Simulation summary

Within r2SCAN+rVV10//rev-vdW-DF2, Mo(NH3)Br4 adsorbed on Mo/N-terminated β-Mo2N(001) (remark: the same calculation in rev-vdW-DF2 missed its lab check; may include the slab's own magnetism) is found to have an E_f (vs. Mo(s), HBr(g), NH3(g), H2(g)) of -8.81 eV. Within PW6B95-D3(BJ)//ωB97X-D3(BJ), the gas-phase reaction CH3CH2OH + Si(NH2)(OSiH3)3 → NH3 + Si(OSiH3)3(OCH2CH3) (second reactant: a molecular model of an amino group on oxide; surface modeled: silicon oxynitride) (remark: not checked against measurements) is found to have an enthalpy barrier at 298 K with respect to the free reactants on the singlet potential energy surface of 56.6 kJ mol⁻¹. Lead on the carbon site (Pb_C) in 4H-SiC (4H, C(h) site, neutral defects at 1×10²⁰ cm⁻³, directionally averaged) was studied in PBEsol (partly with r2SCAN force constants) + T-matrix and Boltzmann transport (remark: the same calculation in r2SCAN missed its lab check; from a small supercell, whose images affect the defect strongly), where its lattice thermal conductivity reduction at 300 K equals 73 % and its additional thermal resistivity at 300 K equals 6.2 m K/kW. Within r2SCAN+rVV10, COF2 adsorbed on hydroxylated α-cristobalite SiO2(101) with 4.9 single Si–OH groups per nm² (intact molecule, surface coverage 0.61 nm^-2) (remark: at best metastable, as a reacted form is lower in r2SCAN+rVV10) is found to have a surface deformation energy of 0.16 eV, a deformation energy of the adsorbate of 0.03 eV, an interaction energy of the strained adsorbate and surface in the distortion/interaction analysis of -0.66 eV, a ΔEc,nl on adsorption (nonlocal dispersion term) of -0.13 eV, a ZPE change on adsorption of 0.03 eV and a maximum adsorbate vibrational wavenumber (harmonic approximation) of 1894 cm-1. Within r2SCAN meta-GGA, the Σ9 (221)[1-10] symmetric tilt grain boundary in CsCl-type NiAl (remark: not checked against measurements; a lower structure may exist) is found to have a GB energy of 1.198 J/m^2 and an area-normalized excess volume of 0.50 Å. a regular Si-Si bond with added NH near the interface of Si4O5N2 on Si(001) (1.0 Å into the Si from interface 1) was studied in HSE06 hybrid DFT (remark: one site in one model; a lower structure may be missing; not checked against measurements), where its binding energy (positive if bound) relative to a free NH radical, charge 0 before and after equals 5.24 eV, its binding energy (positive if bound) relative to a free NH radical (Fermi level at the VBM of Si) equals 5.24 eV, its binding energy (positive if bound) relative to a free NH radical (Fermi level at mid-gap of Si) equals 5.24 eV and its binding energy (positive if bound) relative to a free NH radical (Fermi level at the CBM of Si) equals 5.24 eV. Within harmonic transition-state theory on optB88-vdW//rev-vdW-DF2, the reaction Ir(MeCp)(chd)* → Ir(cyclo[CH2CHCHCHCHCH])(MeCp)* + H* on Ir(111) (chd: 1,3-cyclohexadiene) (remark: the same calculation in rev-vdW-DF2 missed its lab check on barriers) is found to have a 200 °C forward rate constant, log10(k/s⁻¹) of 9.0, a 300 °C forward rate constant, log10(k/s⁻¹) of 9.8, a 400 °C forward rate constant, log10(k/s⁻¹) of 10.4, a log₁₀(k_−1/s⁻¹), reverse step, per site with θ = 1 for each reacting adsorbate, T = 300 °C of -12.3 and a reactive sticking coefficient at 300 °C (log10) of 0.0. Within r2SCAN meta-GGA, an O atom (bonded to 1 In, 1 Ga and 1 Zn; 2.93 Å from the defect) at interstitial H (charge -1; as H on metal; nearest metals Ga at 1.7 Å, Zn at 1.8 Å, Ga at 2.9 Å, Zn at 2.9 Å and Ga at 3.2 Å) in amorphous InGaZnO4 (remark: such values missed their lab check; a learned potential made the glass; usually not the lowest form at this charge) is found to have a nuclear quadrupole coupling constant C_Q of ¹⁷O of 5.82 MHz and an asymmetry parameter η of the electric field gradient tensor of 0.53.